First-principles data

crystal; symmetry; method; theoretical E_gap [eV]; observed
LiMg₂N₄Tc; Pna2₁; HSE06; 3.1; -
SbI₃ (antimony triiodide); C2/m; HSE06; 2.2; SbI3 (R-3): band gap = 2.2 eV
CaH2; Fm-3m; HSE06; 1.1; -
BiIO4; C2221; HSE06; 3.7; BiIO4 (orthorhombic, Pca21): optical gap = 3.13 eV (powder, indirect, Tauc plot, UV-vis diffuse reflectance)
BiLi₇O₆; R3m; DD-r²SCANH with spin-orbit coupling; 4.6; -
O₂RbSb; P2₁/m; HSE06+D3; 3.5; -
ScAlCO; P3m1; DD-r²SCANH; 2.3; -
AsBr₄K; Pnna; r²SCAN+rVV10; 3.2; -